Task: estimate the r2SCAN+rVV10 result for Bi2BaF12 (space group P-1).
Answer: electric field gradient V_zz at Ba -4.46 ×10²¹ V/m², electric field gradient asymmetry η at the barium nucleus 0.70, abs(C_Q) for Ba 25.5 MHz, highest zero-field quadrupole resonance frequency of the Ba nuclei 13.7 MHz, electric field gradient V_zz at Bi 7.13 ×10²¹ V/m² and electric field gradient asymmetry η at the bismuth nucleus 0.80